| formula | system | functional | remark | C 1s binding energy (referenced to the vacuum level of the adsorbate-free surface, calibrated to one measured line) [eV] |
|---|---|---|---|---|
| am-SiO₂ with a surface concentration of 4.1 Si-CH₃ moieties per nm² | surface C atom (bonded to 3 H, and to O of the adsorbate; 0.5 Å above the adsorbate-free surface's top heavy atom) beside reacted O2 (turned into CH3O2 (with CH3 from the slab, on Si)), 0.69 nm⁻² coverage | PBEsol ΔSCF on r²SCAN+rVV10 geometries | its lab check passed, but had no case like this; one small patch, and a learned potential made the glass; other products may be lower | 291.73 |